Calculated properties

With r2SCAN meta-GGA, we obtain for alpha-MnAs [P63/mmc] a magnitude of the As quadrupole coupling constant of 12.4 MHz and a frequency of the uppermost As NQR line of 6.23 MHz.

Calculations on ScBa2O3Cl [P4/nmm] with r2SCAN meta-GGA yield a magnitude of the Cl quadrupole coupling constant of 2.84 MHz and a frequency of the uppermost Cl NQR line of 1.42 MHz.

Calculations on TaVTe3 [C2/m] with r2SCAN+rVV10 yield a magnitude of the V quadrupole coupling constant of 4.11 MHz and a frequency of the uppermost V NQR line of 0.859 MHz.

With r2SCAN meta-GGA, we obtain for GaCs2F5 [P4/mmm] a magnitude of the Ga quadrupole coupling constant of 37.8 MHz and a frequency of the uppermost Ga NQR line of 18.9 MHz.